According to DFT (r2SCAN), the (210) surface of cubic Mo3Ni (space group Pm-3n, no. 223) (spin-unpolarized) has an E_vac − EF of 4.46 eV.
According to DFT (r2SCAN), tetragonal AlO4Ru (space group I41md, no. 109) has a net magnetic moment μ of 0.00 μ_B/atom.